Computed values

Within r²SCAN+rVV10, the reaction Sn* + 4 F* + 3 Zn(C2H5)2(g) → Sn vacancy + SnF(C2H5)3(g) + 3 ZnF(C2H5)(g) at a top Sn atom (originally bonded to 5 O and 1 F) on fluorinated rutile SnO2(110), with 9.3 F per nm² (1.29 nm² cell) (remark: this method missed its lab check on which materials etch; sensitive to the slab's thickness) is found to have an overall reaction energy per atom removed of 4.23 eV.
The reaction Sc* + 3 F* + 2 PMe3(g) → Sc vacancy + ScF3(PMe3)2(g) at a top Sc atom (originally bonded to 6 F) on ScF3(100) at its sixfold site (1.62 nm² cell) was studied in ωB97M-V//r²SCAN+rVV10 (remark: not checked against measurements; includes a rearrangement of the surface; the vacancy's form may be peculiar to r2SCAN+rVV10), where its overall reaction energy per atom removed equals 2.48 eV.
Within HSE06-D3(BJ)//r²SCAN+rVV10, the reaction Al* + 3 F* + en(g) → AlF3(en)(g) (en = ethylenediamine) at the added Al atom (originally bonded to 5 F) on alpha-AlF3 (01-12) slab with one surplus AlF3 formula unit on the surface (1.92 nm² surface cell) (remark: not checked against measurements) is found to have an overall reaction energy per atom removed of 1.10 eV.
Within RPBE//r²SCAN+rVV10, the reaction Hf* + 4 F* + 3 Sn(acac)2(g) → Hf vacancy + HfF(acac)3(g) + 3 SnF(acac)(g) at a top Hf atom (originally bonded to 6 F) on a-HfOF2 (1.39 nm² surface cell) (remark: r2SCAN+rVV10 missed its lab check on which materials etch; one site of one small amorphous model) is found to have an overall reaction energy per atom removed of 0.04 eV.
The reaction La* + 3 Cl* + 2 HBr(g) → La vacancy + LaClBr2(g) + 2 HCl(g) at a top La atom (originally bonded to 8 Cl) on (10-10) facet of LaCl3 (1.96 nm² surface cell) was studied in HSE06-D3(BJ)//r²SCAN+rVV10 (remark: r2SCAN+rVV10 missed its lab check on which materials etch), where its overall reaction energy per atom removed equals 4.95 eV.
Within RPBE//r²SCAN+rVV10, the etch reaction ZrF4(s) + 2 H2O(g) → ZrF2(OH)2(g) + 2 HF(g) of ZrF4 bulk (C2/c) (remark: only r2SCAN+rVV10 has a lab check's verdict) is found to have an overall reaction energy per atom removed of 1.54 eV.
The reaction Hf* + 4 F* + 2 SiBr4(g) → Hf vacancy + HfF2Br2(g) + 2 SiFBr3(g) at a top Hf atom (originally bonded to 6 F; already out on the surface, 6.3 Å from its lattice site) on fluorinated monoclinic HfO2(-111), with 18.3 F per nm² (in a rebuilt form of the surface, 1.31 nm² cell) was studied in ωB97M-V//r²SCAN+rVV10 (remark: r2SCAN+rVV10 missed its lab check on which materials etch; the surface has many rebuilt forms, and lower ones may exist; the surface is metastable, as it has a lower form), where its overall reaction energy per atom removed equals 1.89 eV.
Within rev-vdW-DF2//r²SCAN+rVV10, the reaction Zr* + 4 F* + 2 N2H4(g) → Zr vacancy + ZrF4(N2H4)2(g) at a top Zr atom (originally bonded to 6 F) on β-ZrF4(100) (1.54 nm² cell) (remark: not checked against measurements) is found to have an overall reaction energy per atom removed of 0.59 eV.
The reaction Mn* + 2 Cl* + 2 C2H6(g) → Mn vacancy + Mn(C2H5)2(g) + 2 HCl(g) at a top Mn atom (originally bonded to 5 Cl) on MnCl2(10-14) (1.58 nm² cell) was studied in rev-vdW-DF2//r²SCAN+rVV10 (remark: r2SCAN+rVV10 missed its lab check on which materials etch), where its overall reaction energy per atom removed equals 6.79 eV.
Within HSE06-D3(BJ)//r²SCAN+rVV10, the etch reaction 1/2 Y2O3(s) + 3 HCl(g) + 2 CH3CN(g) → YCl3(CH3CN)2(g) + 1.5 H2O(g) of Y2O3 bulk (Ia-3) (remark: only r2SCAN+rVV10 has a lab check's verdict) is found to have an overall reaction energy per atom removed of -1.00 eV.
Within rev-vdW-DF2//r²SCAN+rVV10, the reaction Hf* + 4 Cl* + Hacnac(g) → Hf vacancy + HfCl3(acnac)(g) + HCl(g) (acnac = 4-iminopent-2-en-2-olate) at a top Hf atom (originally bonded to 4 O and 3 Cl) on chlorinated monoclinic HfO2(-111) surface at a Cl coverage of 9.2 nm⁻² (1.31 nm² surface cell) (remark: r2SCAN+rVV10 missed its lab check on which materials etch; includes the strain of a crowded layer; may include a rearrangement of the surface) is found to have an overall reaction energy per atom removed of 0.43 eV.
The reaction Y* + 3 F* + 3 Hacac(g) → Y(acac)3(g) + 3 HF(g) at the added Y atom (originally bonded to 6 F) on YF3(010) with one added YF3 unit (1.66 nm² cell) was studied in r²SCAN+rVV10 (remark: this method missed its lab check on which materials etch), where its overall reaction energy per atom removed equals 2.11 eV.
Within RPBE//r²SCAN+rVV10, the reaction Sn* + 4 F* + 2 N2H4(g) → Sn vacancy + SnF4(N2H4)2(g) at a top Sn atom (originally bonded to 6 F) on (001) facet of SnF4 (1.65 nm² surface cell) (remark: not checked against measurements) is found to have an overall reaction energy per atom removed of -0.25 eV.
Within RPBE//r²SCAN+rVV10, the reaction Ni* + 2 Cl* + C2H6(g) → NiCl(C2H5)(g) + HCl(g) at the added Ni atom (originally bonded to 4 Cl) on NiCl2(10-14) with one added NiCl2 unit (1.44 nm² cell) (remark: r2SCAN+rVV10 missed its lab check on which materials etch; another spin state is close in energy; its electronic state is in doubt) is found to have an overall reaction energy per atom removed of 1.58 eV.